HSE gives ordered Al0.5Ga0.5N [P3m1, no. 156] (m/n superlattice, m = 2, n = 2) a theoretical VBM–CBM gap of 4.15 eV.